Simulation summary

We ran WC on Hf4ZnSn (P4/mmm) (1 + 1 superlattice) (remark: doubtful: it includes the strain energy of another functional's geometry) and found that its formation energy is -0.21 eV atom⁻¹.